We ran HSE06 ΔSCF on r2SCAN geometries on an In atom (neighbours O at 2.07, 2.10, 2.10, 2.16 and 2.44 Å; nearest metal In at 3.13 Å; 3.77 Å from the defect) at interstitial H (charge +1; as a hydroxyl; nearest metals Ga at 2.6 Å, Zn at 2.7 Å, In at 2.7 Å, In at 3.0 Å and In at 3.0 Å) in melt-quenched amorphous InGaZnO4 (quench rate 270 K/ps) (remark: not checked against measurements; a learned potential made the glass; includes a lasting rearrangement of the glass; without the cell's charged background, about 0.2 eV higher per unit of positive charge) and found that its core-level In 3d binding-energy shift (relative to its element's mean in the defect-free film) is 0.22 eV.
We ran harmonic transition-state theory on optB88-vdW//rev-vdW-DF2 on cleavage of adsorbed cyclo[CH(SiH)CHCHCHCH] into adsorbed cyclopentadienyl and adsorbed SiH on the Si-terminated Mo3Si(110) surface (remark: the same calculation in rev-vdW-DF2 missed its lab check on barriers) and found that its log10 of the forward rate constant in s⁻¹ (200 °C) is 7.6, its log10 of the forward rate constant in s⁻¹ (300 °C) is 8.4, its log10 of the forward rate constant in s⁻¹ (400 °C) is 9.1 and its log10 of the backward rate constant in s⁻¹ (300 °C, per site at unit coverages) is 6.9.
When interstitial H near the interface of pseudomorphic Si0.5Ge0.5 on Si(001) (7.4 Å into the Si0.5Ge0.5 from interface 1, bonded to 1 Ge + 1 Si at charge +1, bonded to 1 Si at charge -1) is calculated with TASK (remark: one site in one model; the same calculation in HSE06 missed its lab check), the effective correlation energy U (charge 0) is -0.60 eV.
We ran r2SCAN ΔSCF on r2SCAN+rVV10 geometries on a Cl atom (in CH3Cl2Si; bonded to Si) of reacted SiMeCl3 (split into CH3Cl2Si (on Ir) and Cl (on Ir)) on clean Ir(111) (0.98 nm⁻² coverage) (remark: not checked against measurements; other products may be lower) and found that its core-level Cl 2p3/2 binding-energy shift (relative to Cl bonded to Si in gaseous SiMeCl3, after adding the adsorbate-free surface's work function) is -1.99 eV, its initial-state part of the Cl 2p3/2 shift (relative to Cl bonded to Si in gaseous SiMeCl3, after adding the adsorbate-free surface's work function) is 0.23 eV and its final-state (screening) part of the Cl 2p3/2 shift (relative to Cl bonded to Si in gaseous SiMeCl3, after adding the adsorbate-free surface's work function) is -2.22 eV.
We ran r2SCAN on layered hexagonal (held flat) GaN with Gd on 16.7% of the cation sites (clamped to the wurtzite phase's (0001) plane at +3% biaxial strain, one quasi-random Ga40Gd8N48 cell) (remark: not checked against measurements) and found that its lattice constant a is 3.397 Å and its lattice constant c is 4.923 Å.
We ran PBEsol on HSE06 geometries on substitutional F on the C site in 4H-SiC (4H polytype, charge +2, spin 1/2, on the quasi-cubic site of C, about Cs symmetry, nucleus: Si with 4 C at 1.87 to 1.91 Å, 2.88 Å from the atom with the most spin, mean of 2 alike) (remark: this charge is never the stable one; rough, as it's sensitive to the k-mesh; the isotropic part lacks core polarization) and found that its isotropic ²⁹Si hyperfine coupling a is -30.0 MHz and its axial ²⁹Si hyperfine coupling b (A∥ = a + 2b) is -1.07 MHz.
When Si–Si bond oxidation by H2O2 in the presence of NH3 in water (Si(SiH3)2(OH)-SiH3 cluster model of Si) (multi-step oxidation pathway, 3 extra explicit waters, 1 mol L⁻¹ pre-associated etchant) is calculated with LC-ωPBE-D3(BJ)/SMD//B3LYP-D4 (remark: this method missed its lab check), the Gibbs energy of the reactant complex relative to the separated reactants (25 °C) is 13.4 kJ/mol, the Gibbs energy of the first transition state relative to the separated reactants (Si-O forms and H transfer, 25 °C) is 59.7 kJ/mol, the Gibbs energy of the intermediate relative to the separated reactants (adduct, 25 °C) is 40.9 kJ/mol, the Gibbs energy of the second transition state relative to the separated reactants (Si-O forms, Si-Si breaks, O-O breaks and H transfer, 25 °C) is 71.3 kJ/mol and the Gibbs energy of the product complex relative to the separated reactants (25 °C) is -493.7 kJ/mol.
We ran r2SCAN+rVV10 on a single Cu adatom on Bi-substituted Mo(110) (Bi in 1/4 of the top layer) (remark: the added element's arrangement is assumed) and found that its distance to the nearest Mo atom (at its lowest site) is 2.57 Å, its height above the clean surface's outermost atom (at its lowest site) is 0.93 Å, its Bader charge (at its lowest site) is -0.27 e and its magnitude of its Hirshfeld spin moment (at its lowest site) is 0.00 μB.
We ran r2SCAN+rVV10 on polar orthorhombic (Pca2_1) HfO2, Al on 6.25% of cation sites, Ti on 3.12% of cation sites, compensating O vacancies on 1.56% of O sites (relaxed lattice parameters and positions (zero stress), one Hf29Al2TiO63 SQS, no configurational averaging) (remark: not checked against measurements) and found that its mean optical permittivity is 4.68.
We ran r2SCAN with half a core hole on an O atom (neighbours Zn at 2.00 Å (which has 4 O), In at 2.09 Å (5 O), In at 2.20 Å (5 O), In at 2.45 Å (6 O); 2.23 Å from the defect) at an O vacancy (charge +2; the missing O was bonded to 2 In, 1 Ga and 1 Zn; nearest metals Zn at 2.0 Å, In at 2.3 Å, In at 2.4 Å, Ga at 2.5 Å and Ga at 2.7 Å) in amorphous phase of In-Ga-Zn-O with 4:2:3 cation stoichiometry (1 eV line broadening, absolute energy scale set by the measured peak of ZnO) (remark: not checked against measurements; a learned potential made the glass) and found that its peak cross-section of the O K-edge absorption (1st of 3 peaks) is 1.20 Mb, its peak cross-section of the O K-edge absorption (2nd of 3 peaks) is 0.88 Mb and its peak cross-section of the O K-edge absorption (3rd of 3 peaks) is 0.45 Mb.
When oxygen interstitial defect in amorphous In-Ga-Zn oxide of metal composition In:Ga:Zn = 10:1:1 (where, in charge state 0, a peroxide bond joins an O lying 2.29 and 2.37 Å from two In atoms to an O lying 2.07 Å from Zn and 2.18 and 2.30 Å from two In atoms) is calculated with HSE06 (remark: a learned potential made the glass; not checked against measurements, and a related check on crystals missed; one site in one model), the transition level above valence band (0/-2) is 1.43 eV.
When initially bare Si0.5Ge0.5(100), with buckled dimers (p(2×2)), after adsorbing 13.1 F per nm² (cell area 1.23 nm²) is calculated with r2SCAN+rVV10 (remark: a rebuilt layer, which a real surface needn't reach; one random arrangement of the alloy), the mean Bader charge before the modification (surface Ge bonded to 1 F of the added atoms) is 0.08 e, the mean Bader charge after the modification (surface Ge bonded to 1 F of the added atoms) is 0.56 e, the mean length of the intact back bonds to Ge, Si before the modification (surface Ge bonded to 1 F of the added atoms) is 2.509 Å and the mean length of the intact back bonds to Ge, Si after the modification (surface Ge bonded to 1 F of the added atoms) is 2.417 Å.